DFT results

the CH3CHO + O → CH2CHO + OH reaction with all species adsorbed on Ru(0001) was studied in rev-vdW-DF2 (remark: this method missed its lab check), where its E_TS − E_IS, with the reactants adsorbed separately as the initial state equals 1.19 eV.